DFT results

Task: estimate the r²SCAN result for the (101) surface of Na2ZnS2 in Ibam (ending in Na over S, from the bulk band edges).
Answer: IP 5.56 eV

Task: estimate the r²SCAN+rVV10 result for the (210) surface of barium titanium phosphide Ba₄TiP₄ in P4̄3n, no. 218 (top layer P (out of Ba₅P₂), then Ba, P, Ba₂P (out of Ba₅P), Ti, 4 Ba (out of Ba₅P) and P, from the bulk band edges).
Answer: IP 3.36 eV

Q: What does r²SCAN give for the (110) surface of BeTe in F-43m (ending in BeTe over BeTe, from the bulk band edges)?
A: The IP is 5.43 eV.

Task: estimate the HSE06 result for K₄P₂S₆·4H₂O (001) in P2₁/c, no. 14 (top layer 2 H, then SO and S, from the bulk band edges).
Answer: IP 5.55 eV

Task: estimate the r²SCAN result for the (101) surface of indium aluminum nitride InAlN₂ in I4̄2d, no. 122 (top layer a half-occupied layer of N, then In, from the bulk band edges).
Answer: IP 4.85 eV

Task: estimate the r²SCAN result for Cu₃PSe₂S₂ (010) in Pmn2₁, no. 31 (top layer Cu₂S₂, then CuPSe, from the bulk band edges).
Answer: IP 4.94 eV

Task: estimate the r²SCAN+rVV10 result for the (112̄0) surface of barium yttrium scandium sulfide Ba₃YScS₆ in R3̄c, no. 167 (top layer 2 Ba, then 2 S, from the bulk band edges).
Answer: IP 4.29 eV

Q: What does r²SCAN give for silver fluoroborate (001) in Pnma, no. 62 (top layer F, then F and Ag, from the bulk band edges)?
A: The IP is 7.77 eV.

Q: What does HSE06 give for the (11̄0) surface of yttrium copper oxide Y₃CuO₆ in P1̄, no. 2 (top layer O, then O and O, from the bulk band edges)?
A: The IP is 7.00 eV.

Task: estimate the r²SCAN+U result for the (10-10) surface of SrMgCoF6 in P-31c (ending in Co (out of MgCo) over half a plane of F, half a plane of F, Mg (out of MgCo) and Sr2F4, from the bulk band edges).
Answer: IP 6.11 eV

Task: estimate the HSE06 result for the (112) surface of Rb2KScF6 in I4/m (ending in 2 F over F, from the bulk band edges).
Answer: IP 9.47 eV

Q: What does r²SCAN give for NdSF (100) in P4/nmm, no. 129 (top layer a half-occupied layer of NdSF, then NdSF, from the bulk band edges) (remark: 4f levels left out)?
A: The IP is 5.73 eV.

Task: estimate the HSE06 result for inverse trirutile V₂WO₆ (100) (top layer 3 O, then V₂W, from the bulk band edges).
Answer: IP 7.31 eV

Task: estimate the r²SCAN+U result for hexagonal strontium nickelate (101̄2) in P6₃/mmc, no. 194 (top layer 2 O, then SrO, from the bulk band edges).
Answer: IP 6.54 eV

Q: What does r²SCAN give for the (011̄2) surface of cobalt tin telluride Co₂Sn₃Te₃ in R3̄, no. 148 (top layer 2 Sn, then 2 Te, from the bulk band edges)?
A: The IP is 4.78 eV.

Task: estimate the r²SCAN result for LiSi₂B (101) in P4₂/nmc, no. 137 (top layer Li, then 2 Si, from the bulk band edges).
Answer: IP 3.96 eV

Task: estimate the HSE06 result for MgCdSi₂As₄ (001) in I4̄, no. 82 (top layer a half-occupied layer of CdSi, then 2 As, from the bulk band edges).
Answer: IP 5.07 eV

Q: What does HSE06 give for BaGe₂P₂ (101) in P4₂mc, no. 105 (top layer Ba₂Ge, then BaP₄, from the bulk band edges)?
A: The IP is 3.79 eV.

Q: What does r²SCAN+rVV10 give for C₄H₇N₈NaO₃ (100) in P1̄, no. 2 (top layer H, then HON, from the bulk band edges)?
A: The IP is 6.54 eV.

Task: estimate the HSE06 result for the (011̄2) surface of lanthanum titanium oxide La₄Ti₃O₁₂ in R3̄, no. 148 (top layer TiO, then O, from the bulk band edges).
Answer: IP 6.37 eV

Task: estimate the HSE06 result for the (30-1) surface of CuMg9O10 in C2/m (ending in CuMg9O10 over CuMg9O10, from the bulk band edges).
Answer: IP 5.16 eV

Task: estimate the r²SCAN result for the (100) surface of samarium chromium sulfide SmCrS₃ in Pnma, no. 62 (top layer S, then Sm, from the bulk band edges) (remark: 4f levels left out).
Answer: IP 5.75 eV

Task: estimate the r²SCAN result for lanthanum yttriate (010) in Imma, no. 74 (top layer a half-occupied layer of LaO, then O, from the bulk band edges).
Answer: IP 3.60 eV

Q: What does HSE06 give for germanium monotelluride (100) in Pnma, no. 62 (top layer Ge, then Te, from the bulk band edges)?
A: The IP is 4.48 eV.

Task: estimate the HSE06 result for the (001) surface of Cd4Te2SeS in I-42m (ending in half a plane of Cd over SeS, from the bulk band edges).
Answer: IP 5.75 eV

Task: estimate the HSE06 result for the (010) surface of copper zinc fluoride CuZnF₄ in C2/c, no. 15 (top layer 4 F, then Zn, from the bulk band edges).
Answer: IP 10.00 eV

Task: estimate the HSE06 result for the (100) surface of cesium rubidium bismuth fluoride Cs₂RbBiF₆ in Fm3̄m, no. 225 (top layer RbBiF₄, then F, from the bulk band edges).
Answer: IP 5.00 eV

Task: estimate the r²SCAN result for Sr₆CaSn(BO₃)₆ (112̄0) in R3̄, no. 148 (top layer O, then a half-occupied layer of Sr and Sr, from the bulk band edges).
Answer: IP 4.42 eV

Task: estimate the r²SCAN+rVV10 result for the (012) surface of SbAsSe3 in P21/m (ending in Se over Se and Sb, from the bulk band edges).
Answer: IP 5.21 eV

Task: estimate the r²SCAN result for the (11-20) surface of AgCuGa2O4 in P-6m2 (ending in AgCuGa2O4 over AgCuGa2O4, from the bulk band edges).
Answer: IP 4.65 eV

Q: What does r²SCAN give for Ga₂GeS (101) in I4̄2d, no. 122 (top layer a half-occupied layer of Ga, then Ge, Ga and Ge, from the bulk band edges)?
A: The IP is 4.97 eV.

Task: estimate the r²SCAN result for the (0001) surface of calcium vanadium oxide Ca₄V₂O₉ in P3̄c1, no. 165 (top layer Ca, then 3 O, from the bulk band edges).
Answer: IP 3.73 eV